Computed values

We ran r²SCAN on Co2Te2Y7 [Imm2] and found that its heat of formation is -0.62 eV/atom.
We ran r²SCAN on AlMnSi [P4/nmm] and found that its first-neighbor distance r(Mn–Si) is 2.45 Å and its first-neighbor distance r(Al–Si) is 2.47 Å.